First-principles data

Cu2Ga2W3MoO16 (P1); a search for surface states (r²SCAN) (remark: the crystal distorts in a learned potential); computed gap at the face: 1.03 eV